Computed values

According to HSE06, Mg2NH in R-3m has a lowest optical phonon frequency at Γ (imaginary shown as negative) of 297.6 cm⁻¹.
According to PET-OMat-S (machine-learned potential), In3GaSeS3 in Pm, no. 6 (-3% biaxial strain in the (001) plane, other dimensions held) has a lowest optical phonon frequency at Γ (imaginary shown as negative) of 37.65 cm⁻¹.